First-principles data

1. BaSiN2 [I-42d, no. 122]: PBEsol elastic Debye temperature 390.4 K
2. ordered ScSe0.2S0.8 [Immm, no. 71]: r2SCAN elastic Debye temperature 476.3 K
3. lutetium niobate [P2/c, no. 13]: PBEsol elastic Debye temperature 433.5 K
4. W2ZrNbC4 [P2/m, no. 10]: r2SCAN elastic Debye temperature 644.0 K
5. SnCd2Pb2Se5 [R-3m, no. 166], R-3m site ordering, fraction of unlike pairs = 25%: PET-OMat-S (machine-learned potential) elastic Debye temperature 182.3 K
6. In5GaAs3Sb3 [Pmm2]: PET-OMat-S (machine-learned potential) elastic Debye temperature 210.5 K
7. ordered SrCuSn0.5Ge1.5 [Amm2, no. 38]: PBEsol elastic Debye temperature 282.4 K
8. GaZnPdPt [P4mm, no. 99], in the PtPdAgGa lattice: r2SCAN elastic Debye temperature 235.3 K
9. PtNiCu3Al5 [P4mm]: r2SCAN (remark: doubtful) elastic Debye temperature 401.7 K
10. InBi2S4Cl [C2/m, no. 12]: r2SCAN elastic Debye temperature 201.8 K
11. ordered InP0.5As0.5 [Pm, no. 6]: PET-MAD-S 1.6 (machine-learned potential) elastic Debye temperature 252.7 K
12. D022-Al3Mg [I4/mmm, no. 139]: r2SCAN elastic Debye temperature 515.8 K
13. SnBa2OS3 [Immm, no. 71]: AM05 elastic Debye temperature 258.4 K
14. Cu3Au4 [Immm, no. 71]: PBEsol elastic Debye temperature 219.7 K
15. Li2N2C2SO [Pm, no. 6]: rev-vdW-DF2 elastic Debye temperature 347.7 K
16. RuPt6Ni [P4/mmm], on the lattice of RuIr6Ni: PBEsol elastic Debye temperature 353.8 K